First-principles data

With DFT-r2SCAN, we obtain for Al3 Co2 Fe7 (Cm) (remark: doubtful: it includes the strain energy of another functional's geometry) an energy relative to the Immm order with 67% unlike pairs of -33.73 meV/atom.